First-principles data

Crystal & System & Method & Remark & Result \\
\hline
Ir(Cu) Σ11 (113)/[1-10] symmetric tilt grain boundary, fcc Ir host with Cu at the boundary & optimal segregation site, A = 0.86 nm² per solute atom & r²SCAN & - & closest Cu-Ir separation at the solute atom 2.55 angstrom; Q$_{Bader}$(Cu solute) 0.38 e; Voronoi cell volume of the Cu solute 14.5 Å^3 \\
Cu at the Ir/β-Si$_{3}$N$_{4}$ coincidence phase boundary, (111) plane of Ir against (0001) plane of β-Si$_{3}$N$_{4}$ & energetically preferred site, 1.60 nm² of interface per solute atom, 25:3 surface cells matched at 30°, mismatch strain of 3.2% and 3.2% taken up by Si$_{3}$N$_{4}$ & r²SCAN & an idealized interface, with no sites tried inside the Si3N4 & closest Cu-Ir separation at the solute atom 2.55 angstrom; closest Cu-N separation at the solute atom 3.09 angstrom; closest Cu-Si separation at the solute atom 3.44 angstrom; Q$_{Bader}$(Cu solute) 0.38 e; Hirshfeld magnetic moment on the Cu solute atom 0.00 μ_B; Voronoi cell volume of the Cu solute 16.2 Å^3 \\